PbFCl in P63/mmc, hexagonal, -0.5% strain applied along the [0001] axis by PBEsol (remark: doubtful) → effective mass of electrons 0.59 mₑ
InGaAl2Se6 in Cm, monoclinic, +1.2% biaxial strain parallel to (001) by LDA → effective mass of electrons 0.20 mₑ
MgCd2O3 in P3m1, trigonal by PBE → effective mass of electrons 0.11 mₑ
Ga6TeSe2S3, nanosheet, uniaxially strained by -0.8% along a shortest lattice vector by PBEsol → effective mass of electrons 0.19 mₑ
Al4Sb3P in P-43m, cubic, +2% strain applied along the [111] axis by PBE+D3 → effective mass of electrons 0.21 mₑ
TiSnO4 in Pnc2, orthorhombic, uniaxially strained by -2.4% along [010], zero transverse strain by PBE → effective mass of electrons 1.17 mₑ
Al2AsSb in P3m1, trigonal by PBE (remark: doubtful: the gap is so narrow that the bands may be inverted) → effective mass of electrons 0.09 mₑ
BaSrHf2O6 in P4/mmm, tetragonal by PBE → effective mass of electrons 0.47 mₑ